Calculated properties

Task: estimate the AK13 result for ordered Ge<sub>0.2</sub>Si<sub>0.8</sub>C (Imm2) (remark: doubtful).
Answer: mean electron mass 0.33 electron masses

Q: What does PET-OMat-S (machine-learned potential) give for Al1 Ba1 In1 Pd1 (R3m)?
A: The lowest optical phonon at the zone centre (negative if imaginary) is 65.44 cm⁻¹.

Task: estimate the hybrid DFT (HSE06) result for La3Si2N3O4 (I-4m2).
Answer: energy of formation -2.28 eV per atom

Task: estimate the DFT (PBEsol) result for P3 Y2 Zr1 (I4/mmm).
Answer: elastic constant C33 272.6 GPa, elastic constant C44 51.56 GPa, Poisson's ratio (Hill average) 0.227, longitudinal speed of sound in a polycrystal 6.455 km/s, transverse speed of sound in a polycrystal 3.837 km/s and elastic Debye temperature 462.8 K

Task: estimate the hybrid DFT (HSE06) result for Ni3PdC (Pm-3m).
Answer: density of states within about 0.2 eV of the Fermi level 0.507 states/eV per atom

Q: What does AM05 give for ordered Ta<sub>0.5</sub>Nb<sub>0.5</sub>Pd (P4/mmm) (remark: doubtful)?
A: The mean Fermi velocity is 4.846 10⁵ m/s.

Task: estimate the DFT (PBEsol) result for chalcopyrite MgSiN<sub>2</sub> (+1% biaxial strain in the (001) plane).
Answer: energy relative to the unstrained cell 0.997 meV/atom and mean in-plane stress, positive in tension 1.514 GPa

Task: estimate the DFT (PBEsol) result for Al2 Ni4 Sc1 Ti1 (P4/mmm).
Answer: bulk modulus 160 GPa

Task: estimate the MACE-MPA-0 (machine-learned potential) result for Li5 P1 Te1 (P4/mmm).
Answer: shear modulus (Hill average) 27.07 GPa, Young's modulus (Hill average) 66.24 GPa, elastic constant C11 88.94 GPa, elastic constant C12 -1.10 GPa, elastic constant C13 28.78 GPa and elastic constant C33 69.79 GPa

Task: estimate the DD-r2SCANH+SOC result for ordered K<sub>0.2</sub>Na<sub>0.8</sub>F (R-3m).
Answer: theoretical smallest direct gap 12.59 eV

Task: estimate the MS-PBEl result for HIrSSe (R3m).
Answer: hole mass (harmonic mean over directions) 1.112 m_e

Q: What does hybrid DFT (HSE06) give for Ca1 O6 Te1 Zr1 (P312)?
A: The theoretical smallest direct gap is 4.732 eV.